Computed values

According to DFT-r2SCAN, tetragonal Ru2CrGe in P4/mmm, No. 123 has an interband ε2 (0.5 eV) of 18, an interband ε2 (0.75 eV) of 28, an interband ε2 (1 eV) of 29, an interband ε2 (1.25 eV) of 37, an interband ε2 (1.5 eV) of 38 and an interband ε2 (2 eV) of 29.
According to DFT-r2SCAN, Y2MgPd4Ge3 in P-4m2 has an interband ε2 (3 eV) of 9.2 and an interband ε2 (5 eV) of 6.4.
According to DFT-r2SCAN, orthorhombic ThNbC2 in Pnma, No. 62 has an interband ε2 (0.5 eV) of 42, an interband ε2 (0.75 eV) of 32, an interband ε2 (1 eV) of 19, an interband ε2 (1.25 eV) of 18, an interband ε2 (1.5 eV) of 16 and an interband ε2 (2 eV) of 16.
At the DFT-r2SCAN level, La2RuIr3Sb4 in P-4m2 shows an interband ε2 (0.5 eV) of 30, an interband ε2 (0.75 eV) of 26, an interband ε2 (1 eV) of 21, an interband ε2 (1.25 eV) of 20, an interband ε2 (1.5 eV) of 20 and an interband ε2 (2 eV) of 18.
At the DFT-r2SCAN level, monoclinic Sr2Pd2Al in C2/c, No. 15 shows an interband ε2 (3 eV) of 5.4 and an interband ε2 (5 eV) of 3.9.
According to DFT-r2SCAN, cubic Ni2ZnGa in Fm-3m, No. 225 has an interband ε2 (3 eV) of 5.7 and an interband ε2 (5 eV) of 6.5.
At the DFT-r2SCAN level, Mg2Rh5SnB2 in P4/mbm shows an interband ε2 (0.5 eV) of 59, an interband ε2 (0.75 eV) of 46, an interband ε2 (1 eV) of 27, an interband ε2 (1.25 eV) of 26, an interband ε2 (1.5 eV) of 19 and an interband ε2 (2 eV) of 19.
According to DFT-r2SCAN, WMo4 in C2/m has an interband ε2 (3 eV) of 24 and an interband ε2 (5 eV) of 25.
According to DFT-r2SCAN, orthorhombic Sr2ZnAl2 in Immm, No. 71 has an interband ε2 (3 eV) of 7.4 and an interband ε2 (5 eV) of 4.1.
At the DFT-r2SCAN level, tetragonal La2FeAgN in P4/mmm, No. 123 shows an interband ε2 (3 eV) of 8.8 and an interband ε2 (5 eV) of 5.9.
According to DFT-r2SCAN, cubic YPtCu4 in F-43m, No. 216 has an interband ε2 (0.5 eV) of 85, an interband ε2 (0.75 eV) of 73, an interband ε2 (1 eV) of 38, an interband ε2 (1.25 eV) of 13, an interband ε2 (1.5 eV) of 9.0 and an interband ε2 (2 eV) of 14.
According to DFT-r2SCAN, CaCuZn in Imm2 has an interband ε2 (0.5 eV) of 65, an interband ε2 (0.75 eV) of 48, an interband ε2 (1 eV) of 30, an interband ε2 (1.25 eV) of 24, an interband ε2 (1.5 eV) of 21 and an interband ε2 (2 eV) of 15.